DFT results

We ran DFT-r2SCAN on calcium diffusion by exchange with a vacancy in orthorhombic Ir1 Si1 (space group #62) (replacing silicon, paired with a silicon vacancy, b the shortest and c the longest axis) and found that its net Bader charge of the Ca atom in the transition state is 1.28 e, its local magnetic moment on Ca in the transition state is 0 μB, its relaxation volume at the saddle point is 9.2 Å3, its minimum Ca-Ir distance at the transition state is 2.59 Å and its minimum Ca-Si distance at the transition state is 2.79 Å.
When the reaction CH3* + H* → CH4(g) (recombinative desorption) at the two atoms of one dimer (Ga-CH3 and As-H) on otherwise clean α phase of the c(4×4) reconstruction of GaAs(001) (mid-block dimer, 1.28 nm² periodic cell) is calculated with transition-state theory on RPBE//r2SCAN+rVV10 (remark: r2SCAN+rVV10 missed its lab check on barriers; the surface rearranged as it relaxed), the base-10 logarithm of the barrier-crossing rate constant in s⁻¹ at 400 °C is 2.7, the base-10 logarithm of the barrier-crossing rate constant in s⁻¹ at 550 °C is 4.6 and the base-10 logarithm of the barrier-crossing rate constant in s⁻¹ at 700 °C is 6.0.